[TASK] Pb4SSe3 [P21/m], (001) surface, 12.1 Å film: theoretical minimum direct band gap = 2.148 eV